DFT results

[transition-state theory on HSE06-D3(BJ)//r²SCAN+rVV10] amorphous HfO₂ with 6.7 OH/nm², reaction O-H* + MoO2Cl2 → O-MoO2Cl* + HCl at a full inhibitor layer of bis(dimethylamino)dimethylsilane (bound by SiMe2(NMe2)2 + H* → SiC4H12N* + C2H7N; 1.7 per nm²), less one molecule per cell,, 1.19 nm² cell, gas at 10 Pa (remark: not checked against measurements; one patch of a glass that a learned potential made; with estimated vibrations): Arrhenius-form activation energy for release of the gaseous product from the surface at 400 °C = 0.49 eV, log10 of the desorption rate constant of the gaseous product in s⁻¹ at 400 °C = 12.0
[transition-state theory on ωB97M-V//r²SCAN+rVV10] amorphous SiO₂ with 4.1 OH/nm², reaction O-H* + Y(MeCp)3 → O-Y(MeCp)2* + MeCpH (Y(MeCp)3 = tris(methylcyclopentadienyl)yttrium), 1.45 nm² cell, gas at 10 Pa (remark: not checked against measurements; one patch of a glass that a learned potential made; the slab has a lower form): Arrhenius-form activation energy for release of the gaseous product from the surface at 250 °C = 0.84 eV, log10 of the desorption rate constant of the gaseous product in s⁻¹ at 250 °C = 9.5
[transition-state theory on r²SCAN+rVV10] amorphous Si3N4 with 4.3 NH2 and 4.3 NH per nm², reaction [C2H3O2]* + MoCp2H2 → H* + [C2H3O2]MoH(C5H5)2 (MoCp2H2 = bis(cyclopentadienyl)dihydridomolybdenum) at a full inhibitor layer of acetic acid (bound by AcOH + NH2* → C2H3O2* + NH3; 4.3 per nm²), less one molecule per cell,, 1.16 nm² cell, gas at 10 Pa (remark: not checked against measurements; its edge-sharing tetrahedra may be unusually reactive; one patch of a glass that a learned potential made; the slab has a lower form; with estimated vibrations): Arrhenius-form activation energy for release of the gaseous product from the surface at 250 °C = 1.08 eV, log10 of the frequency factor for desorption of the gaseous product in s⁻¹ at 250 °C = 19.6, log10 of the desorption rate constant of the gaseous product in s⁻¹ at 250 °C = 9.2
[transition-state theory on optB88-vdW//r²SCAN+rVV10] silicon (100)-(2×1) surface in which every dimer carries one NH₂ group and one hydrogen atom (NH₂ always on the same side of the row), reaction Si-H* + Ru(EtCp)2 → Si-Ru(EtCp)* + EtCpH (Ru(EtCp)2 = bis(ethylcyclopentadienyl)ruthenium) at a full inhibitor layer of butanethiol (bound by BuSH + NH2* → C4H9S* + NH3; 3.4 per nm²), less one molecule per cell,, 1.18 nm² cell, gas at 10 Pa (remark: not checked against measurements; its electronic state is in doubt; the separated products may be too high; with estimated vibrations): Arrhenius-form activation energy for release of the gaseous product from the surface at 250 °C = 1.33 eV, log10 of the desorption rate constant of the gaseous product in s⁻¹ at 250 °C = 8.2